Computed values

| compound | space group | method | bulk modulus [GPa] |
|---|---|---|---|
| LaPt4Hg | F-43m | LDA | 192 |
| CaSn2O3 | Pnma | r2SCAN+rVV10 | 32 |